First-principles data

[PBEsol] rhombohedral Al₃BAs₄ (R3m), As(B)× center, periodic cell with 32 atoms: mean outward shift of the defect site's first shell of neighbours = 0.288 Å, largest shift of a host atom = 0.363 Å
[PBEsol] tetragonal Si₂GeSn (P4̄m2), Ga(Sn) center, doped at 1 in 8, biaxially strained by +2% in the (001) plane: lattice constant a = 4.156 Å, lattice constant c = 5.651 Å, mean distance from the doped site to its 4 nearest neighbours = 2.436 Å, change in volume per atom = -0.844 %
[PBEsol] orthorhombic ZrPtSi₂ (Pmc2₁), (010) surface, d_slab = 20.8 Å: density of states within about 0.2 eV of the Fermi level = 0.605 states/eV per atom
[LDA] rhombohedral InAlCTe (R3m), (112̄0) surface, d_slab = 7.7 Å (remark: doubtful: it includes the strain energy of another functional's geometry): surface energy = 0.90 J/m²
[PBEsol] trigonal Sc₂YN₃ (P3̄m1), (101̄0) surface, d_slab = 11.3 Å: work function = 3.65 eV
[PBEsol] tetragonal Mg₂SnSiN₄ (I4̄), Sn(Si)× center, periodic cell with 32 atoms: mean outward shift of the defect site's first shell of neighbours = 0.263 Å, largest shift of a host atom = 0.266 Å
[rigid-ion Morse (force field)] akimotoite (magnesium metasilicate) (R3̄), (101̄1) surface, d_slab = 8.0 Å: surface energy = 1.70 J/m²
[vdW-DF2] trigonal MgZnO₂ (P3m1): volume = 12.9 Å³ per atom